Simulation summary

r²SCAN+D3(BJ) predicts that LuS2 (space group C2/m) has a formation energy of -2.03 eV per atom. PET-OMat-S (machine-learned potential) gives Ir2Rh4Al3Cd3 (space group Pmmm) a formation energy of -0.54 eV per atom. PET-OMat-S (machine-learned potential) gives Fe3GaGe2 (space group P6/mmm) a formation energy of -0.18 eV per atom. PET-OMat-S (machine-learned potential) gives CoFe6MnNi6Pt2 (space group Cm) a formation energy of -0.05 eV per atom. SevenNet-l3i5 (machine-learned potential) predicts that O2SeTm2 (space group P-3m1) has a formation energy of -3.15 eV per atom. vdW-DF-C09 gives AlAsB3P3 (space group Cm) (remark: doubtful: it includes the strain energy of another functional's geometry) a formation energy of -0.15 eV per atom. HSE06 predicts that Hf3Ni4 (space group I4/mmm) has a formation energy of -0.32 eV per atom. SevenNet-0 (machine-learned potential) predicts that Re4TaTi (space group F-43m) has a formation energy of -0.24 eV per atom. PBEsol gives BaCo4O7 (space group P63/m) (remark: not the ground state; doubtful) a formation energy of -1.37 eV per atom. MACE-MPA-0 (machine-learned potential) gives ordered K0.5Na2.5As (space group Immm) a formation energy of -0.36 eV per atom. LDA gives Co4IrNi (space group P3m1) a formation energy of 0.08 eV per atom. RPA@PBEsol predicts that NiRu3 (space group P4/mmm) (remark: doubtful: it includes the strain energy of another functional's geometry) has a formation energy of 0.17 eV per atom. PBEsol gives CoPt3V4 (space group P4/mmm) a formation energy of -0.26 eV per atom. SevenNet-0 (machine-learned potential) predicts that AlMn5Ti6 (space group Immm) has a formation energy of -0.37 eV per atom. WC gives ordered ZnSe0.8Te0.2 (space group I4/mmm) (remark: doubtful: it includes the strain energy of another functional's geometry) a formation energy of -0.34 eV per atom. PBEsol gives Ir4MnMo3 (space group Cmmm) a formation energy of -0.27 eV per atom. rVV10 predicts that C3H20N4O10 (space group Fmm2) has a formation energy of -0.90 eV per atom. LDA predicts that IrRh5TaW (space group Amm2) (remark: doubtful: it includes the strain energy of another functional's geometry) has a formation energy of -0.47 eV per atom. PBEsol predicts that Fe3Hf4Ir (space group P4/mmm) has a formation energy of -0.47 eV per atom. r2SCAN gives N6TiVZr4 (space group Amm2) a formation energy of -1.72 eV per atom. vdW-DF2 gives Ca2CuLiO4 (space group P4/mmm) a formation energy of -2.38 eV per atom. HSE06 predicts that Al2CN2W5 (space group R-3m) (remark: doubtful: it includes the strain energy of another functional's geometry) has a formation energy of 0.09 eV per atom. r2SCAN gives C4PV4W (space group R-3m) a formation energy of -0.45 eV per atom. LDA predicts that Co2FeNi (space group P2/m) has a formation energy of 0.00 eV per atom. PET-OMat-S (machine-learned potential) predicts that Mg2Se3TeZn2 (space group P3m1) has a formation energy of -0.85 eV per atom. PET-OMAD-S (machine-learned potential) gives Au3Ba2Se2Te2 (space group I4/mmm) a formation energy of -0.64 eV per atom. r²SCAN+rVV10 predicts that Mo3Cd (space group Pm-3n) has a formation energy of 0.35 eV per atom. r2SCAN gives CaPt3Si2 (space group P6/mmm) a formation energy of -0.91 eV per atom. MACE-MPA-0 (machine-learned potential) gives ordered Pt3In0.5Al0.5 (space group P4/mmm) a formation energy of -0.54 eV per atom. HSE06 gives Cs3NbSe2Te2 (space group Fmm2) a formation energy of -1.12 eV per atom. RPA@r²SCAN gives LaPtGaO6 (space group P312) a formation energy of -1.64 eV per atom. SCAN+rVV10 gives O6SrTaYZn (space group F-43m) a formation energy of -2.97 eV per atom.